Simulation summary

Pt (Fm-3m), B step (close-packed, with a triangular microfacet) on the (111) surface, unreconstructed, one layer high, from the vicinal (331) surface with terraces 5.6 Å wide by r2SCAN+rVV10 on rescaled PBEsol geometries (remark: such dipoles came out smaller than the few measured ones) => step dipole moment per period (positive if it lowers the work function) 0.177 D
cubic Ni (Fm-3m), B step edge (close-packed, triangular microfacet) on the (111) face, no reconstruction, monolayer-high, from the (221) vicinal surface with 7.1 Å wide terraces by RPBE on rescaled PBEsol geometries (remark: such dipoles came out smaller than the few measured ones) => step dipole moment per period (positive if it lowers the work function) 0.151 D
cubic Rh (Fm-3m), [001] step on the (110) surface, no reconstruction, monolayer-high, from the (210) vicinal surface with 4.0 Å wide terraces by RPBE on rescaled PBEsol geometries (remark: rough, as it depends on the slab's thickness; such dipoles came out smaller than the few measured ones) => step dipole moment per period (positive if it lowers the work function) -0.008 D
cubic Ir (Fm-3m), [1-10] step on the (110) surface, no reconstruction, monolayer-high, from the (7 7 -1) vicinal surface with 13.4 Å wide terraces by r2SCAN+rVV10 on rescaled PBEsol geometries (remark: run without spin, though a magnetic state lies lower; rough, as it depends on the slab's thickness; such dipoles came out smaller than the few measured ones) => step dipole moment per period (positive if it lowers the work function) -0.059 D